First-principles data

Sr3ZrTi2O9 in Cmmm, -2.25% biaxial strain in the (001) plane, other dimensions held
functional: rigid-ion Morse (force field)
E<sub>strain</sub>: 18.16 meV/atom
mean in-plane stress (negative in compression): -10.74 GPa

rhombohedral ScInAl<sub>2</sub>O<sub>6</sub> in R3, -1% biaxial strain in the (11-20) plane
functional: PBEsol
E<sub>strain</sub>: 2.042 meV/atom
mean in-plane stress (negative in compression): -3.302 GPa

W2MoSi6 in C222, -1.5% uniaxial strain along [001], other dimensions held
functional: HSE06
remark: doubtful: it includes the strain energy of another functional's geometry
E<sub>strain</sub>: 0.703 meV/atom

orthorhombic Ag<sub>5</sub>CuSn<sub>2</sub> in Pmm2, -2% biaxial strain in the (100) plane
functional: PET-OMAD-S (machine-learned potential)
E<sub>strain</sub>: 5.256 meV/atom
mean in-plane stress (negative in compression): -2.692 GPa

cubic diamond (C), +1.8% shear strain between [110] and [001]
functional: PBE+D3(BJ)
E<sub>strain</sub>: 3.293 meV/atom
shearing stress: 10.22 GPa

GeSi3O8 in C2/m, -0.5% biaxial strain in the (100) plane
functional: SevenNet-0+D3(BJ) (machine-learned potential)
E<sub>strain</sub>: 0.632 meV/atom
mean in-plane stress (negative in compression): -2.431 GPa

BiSbI<sub>6</sub>, 2D form, +2% uniaxial strain along a shortest lattice vector
functional: LDA
E<sub>strain</sub>: 1.040 meV/atom
2D uniaxial stress σ (positive in tension): 0.278 N/m

trigonal Cr<sub>5</sub>FeSe<sub>3</sub>Te<sub>3</sub> in P3m1, -0.5% biaxial strain in the (0001) plane
functional: PET-OMat-S (machine-learned potential)
E<sub>strain</sub>: 0.329 meV/atom
mean in-plane stress (negative in compression): -0.503 GPa